## Si₂Cl₆ on a free-standing MoS₂ monolayer, coverage 0.72 per nm², intact
r2SCAN+rVV10 results
shortest nonbonded distance from adsorbate Cl to surface S: 3.67 Å
largest change in Si-Si bond length on adsorption: 0.031 Å
largest change in Si-Cl bond length on adsorption: 0.002 Å